DFT results

amorphous SiO$_2$ surface bearing 4.1 OH groups per nm², reaction O-H* + Zr(NMe2)4 → O-Zr(NMe2)3* + HNMe2 (Zr(NMe2)4 = tetrakis(dimethylamido)zirconium) at a full inhibitor layer of bis(dimethylamino)dimethylsilane (bound by SiMe2(NMe2)2 + H* → SiC4H12N* + C2H7N; 2.1 per nm²), less one molecule per cell,, cell footprint 1.45 nm², gas pressure set to 10 Pa by transition-state theory on HSE06-D3(BJ)//r2SCAN+rVV10 (remark: not checked against measurements; an upper limit; one patch of a glass that a learned potential made; the reference layer relaxed to a lower form; the slab has a lower form; with estimated vibrations) -> base-10 logarithm of the per-site net rate in s⁻¹ at 150 °C, assuming no competing reactions 4.2, base-10 logarithm of the per-site net rate in s⁻¹ at 250 °C, assuming no competing reactions 4.1, base-10 logarithm of the per-site net rate in s⁻¹ at 350 °C, assuming no competing reactions 4.1
NH$_2$/NH-terminated amorphous Si$_3$N$_4$ (4.3 NH$_2$/nm², 4.3 NH/nm²), reaction N-H* + HfI4 → N-HfI3* + HI at a full inhibitor layer of butanal (bound by butanal → C4H8O*; 0.9 per nm²), cell footprint 1.16 nm², gas pressure set to 10 Pa by transition-state theory on rev-vdW-DF2//r2SCAN+rVV10 (remark: not checked against measurements; its edge-sharing tetrahedra may be unusually reactive; one patch of a glass that a learned potential made; other bonds change too; the slab has a lower form; with estimated vibrations) -> base-10 logarithm of the per-site net rate in s⁻¹ at 150 °C, assuming no competing reactions 4.0, base-10 logarithm of the per-site net rate in s⁻¹ at 250 °C, assuming no competing reactions 3.9, base-10 logarithm of the per-site net rate in s⁻¹ at 350 °C, assuming no competing reactions 3.9
Ru(0001) (clean surface), reaction C2H3O2* + H2O → AcOH + OH* at a full inhibitor layer of acetic acid (bound by AcOH → C2H3O2* + ½ H2; 7.6 per nm²), cell footprint 1.57 nm², gas pressure set to 10 Pa by transition-state theory on rev-vdW-DF2//r2SCAN+rVV10 (remark: r2SCAN+rVV10 missed its lab check on layers' densities and losses; includes a rearrangement of the surface) -> base-10 logarithm of the per-site net rate in s⁻¹ at 150 °C, assuming no competing reactions -9.4, base-10 logarithm of the per-site net rate in s⁻¹ at 250 °C, assuming no competing reactions -6.7, base-10 logarithm of the per-site net rate in s⁻¹ at 350 °C, assuming no competing reactions -5.3, base-10 logarithm of the per-site net rate in s⁻¹ at 450 °C, assuming no competing reactions -4.4
W(110) (clean surface), reaction Hf(NMe2)4 → C8H23HfN4* + H* (by C-H scission; Hf(NMe2)4 = tetrakis(dimethylamido)hafnium) at a full inhibitor layer of trimethoxy(phenyl)silane (bound by SiPh(OMe)3 → SiC9H13O3* + ½ H2; 1.3 per nm²), less one molecule per cell,, cell footprint 1.48 nm², gas pressure set to 10 Pa by transition-state theory on optB88-vdW//r2SCAN+rVV10 (remark: not checked against measurements; with estimated vibrations) -> base-10 logarithm of the per-site net rate in s⁻¹ at 150 °C, assuming no competing reactions 4.1, base-10 logarithm of the per-site net rate in s⁻¹ at 250 °C, assuming no competing reactions 4.1, base-10 logarithm of the per-site net rate in s⁻¹ at 350 °C, assuming no competing reactions 4.0